First-principles data

Ti4InC2S (space group #187) by DFT-PBEsol => energy of formation -1.09 eV per atom
CaMgSbI (space group #166) by mBEEF (remark: doubtful: it includes the strain energy of another functional's geometry) => energy of formation -1.21 eV per atom